DFT results

AuGaI<sub>4</sub> [I-4] was studied in M06-SX, where its calculated band gap equals 3.16 eV. Within hybrid DFT (HSE06), CoPdB2 [Amm2] is found to have a calculated band gap of 0.00 eV. ordered GaTe<sub>0.5</sub>S<sub>0.5</sub> [P-3m1] was studied in DFT (LDA), where its calculated band gap equals 0.56 eV. LaTaO<sub>4</sub> [C2/c] was studied in DFT-PBEsol, where its calculated band gap equals 4.01 eV. Zn<sub>3</sub>S<sub>2</sub>Te [P3m1] ((0001)-plane biaxial strain: -1%) was studied in hybrid DFT (HSE06), where its calculated band gap equals 1.23 eV. Cd2SeTe [I-42d] (at 1 GPa) was studied in WC, where its calculated band gap equals 0.54 eV. Within vdW-DF-cx, AgSn<sub>4</sub> [I4/mmm] is found to have a calculated band gap of 0.00 eV. Within DFT-PBEsol, NaAcSeTe [R3m] is found to have a calculated band gap of 1.85 eV.